At the RPBE on r²SCAN geometries level, an added Zr atom in a-Ru37Ta37N26 (seeded in the largest open-volume sites and relaxed, site-averaged) (remark: the same calculation in r2SCAN missed its lab check; a learned potential made the glass; single hops understate the barrier to diffusion) shows a minimum single-hop barrier of 1.75 eV and a dissolution energy at the saddle point of the lowest-barrier hop, relative to bulk Zr of 1.22 eV.